Calculated properties

| Formula | Symmetry | Theory | Remark | Result |
|---|---|---|---|---|
| Mg6GeO8 | Fm-3m | LDA | - | hole mass (harmonic mean over directions) 1.123 m_e |
| NaInSiF₆ | P312, #149 | LDA | - | hole mass (harmonic mean over directions) 1.337 m_e |
| Al4PAsSb2 | I-4 | PBEsol | - | hole mass (harmonic mean over directions) 0.262 m_e; shear modulus (Hill average) 34.90 GPa; Young's modulus (Hill average) 88.86 GPa; elastic constant C11 97.42 GPa; elastic constant C12 48.94 GPa |
| K₂AgI₂Br | Immm, #71 | PBEsol+D3(BJ) | - | hole mass (harmonic mean over directions) 0.810 m_e |
| Mg₃HgS₃Te | Pmm2, #25 | PBEsol | doubtful | hole mass (harmonic mean over directions) 0.489 m_e |
| K₂HgTe | Fm3̄m, #225 | PBEsol | - | hole mass (harmonic mean over directions) 0.473 m_e; shear modulus (Hill average) 10.98 GPa; Young's modulus (Hill average) 27.18 GPa; elastic constant C11 27.94 GPa; elastic constant C12 11.93 GPa |
| CaCdC4N4S4 | C2 | r2SCAN | doubtful: two programs disagree under PBEsol | hole mass (harmonic mean over directions) 4.278 m_e |
| MnHfCl₆ | R3̄, #148 | HSE06 | - | hole mass (harmonic mean over directions) 1.314 m_e; largest spin moment on one atom 4.639 μB |
| LiN₃ | R3̄m, #166 | r2SCAN+D4 | doubtful | hole mass (harmonic mean over directions) 1.921 m_e |
| Mg₄HgS₅ | R3m, #160 | r2SCAN | - | hole mass (harmonic mean over directions) 0.526 m_e |
| In5P3As2 | C2 | r2SCAN | - | hole mass (harmonic mean over directions) 0.113 m_e |
| AgAsCO | P2₁/m, #11 | LDA | - | hole mass (harmonic mean over directions) 0.328 m_e; shear modulus (Hill average) 7.09 GPa; Young's modulus (Hill average) 18.38 GPa; Poisson's ratio (Hill average) 0.296 |
| Hf2S4Br3Cl | P1 | rVV10 | - | hole mass (harmonic mean over directions) 1.694 m_e; shear modulus (Hill average) 14.03 GPa; Young's modulus (Hill average) 35.54 GPa; highest zone-centre vibration of the computed cell 512.0 cm⁻¹; energy of mixing from HfS2Br2 and HfS2Cl2 in the P-1 structure 2.252 meV/atom; Poisson's ratio (Hill average) 0.267 |
| CsTlY2Se4 | P-6m2 | r2SCAN | - | hole mass (harmonic mean over directions) 0.723 m_e |
| Cu₃Sc₃SiSe₈ | P4̄, #81 | optPBE-vdW | doubtful | hole mass (harmonic mean over directions) 3.232 m_e |
| Pb₄ZnS₂Te₃ | R3m, #160 | LDA | - | hole mass (harmonic mean over directions) 0.718 m_e |
| Ca₂ThTeS₃ | Amm2, #38 | r2SCAN | - | hole mass (harmonic mean over directions) 0.788 m_e; highest zone-centre vibration of the computed cell 270.6 cm⁻¹; energy of mixing from Ca2ThTe4 and Ca2ThS4 in the Cmmm structure 10.66 meV/atom |
| CsLi₂Sb | R3̄m, #166 | LDA | - | hole mass (harmonic mean over directions) 0.287 m_e |
| SrCa₂As₂ | P3̄m1, #164 | EV93 | - | hole mass (harmonic mean over directions) 0.666 m_e |
| MgCuAgHfTe₄ | I4̄, #82 | r2SCAN+D3(BJ) | doubtful | hole mass (harmonic mean over directions) 1.658 m_e |
| Ba₃Sr₃Te₂Se₄ | C2, #5 | HLE17 | - | hole mass (harmonic mean over directions) 0.608 m_e |
| MgCuP | P4/nmm, #129 | OFR2 | doubtful: the gap is so narrow that the bands may be inverted | hole mass (harmonic mean over directions) 0.167 m_e |
| ScTaO₄ | I4₁md, #109 | r2SCAN | - | hole mass (harmonic mean over directions) 2.138 m_e |
| Al₂PBi | Pmc2₁, #26 | PBEsol | doubtful: the gap is so narrow that the bands may be inverted | hole mass (harmonic mean over directions) 0.250 m_e |
| RbAlO₂ | I4̄2d, #122 | rVV10 | - | hole mass (harmonic mean over directions) 1.852 m_e |
| SrSbH | R3m, #160 | rMGGAC | - | hole mass (harmonic mean over directions) 0.291 m_e |
| Cs4MoWO4S4 | C2 | PBEsol | doubtful | hole mass (harmonic mean over directions) 2.670 m_e |
| Mg2Cd4S3Se3 | P3m1 | r2SCAN | - | hole mass (harmonic mean over directions) 0.501 m_e |
| CdPb₂HgS₃Se | Pm, #6 | PBEsol | - | hole mass (harmonic mean over directions) 0.732 m_e |
| Cs₂Na₃LiP₂ | Pm, #6 | WC | - | hole mass (harmonic mean over directions) 1.047 m_e |
| Rb₄HIBr₂ | P2/m, #10 | optB88-vdW | doubtful | hole mass (harmonic mean over directions) 4.808 m_e |
| Ga₄SiGeTe₂ | I4̄, #82 | r2SCAN-L | - | hole mass (harmonic mean over directions) 0.128 m_e; energy of mixing from Ga2SiTe and Ga2GeTe in the I-42d structure 0.634 meV/atom |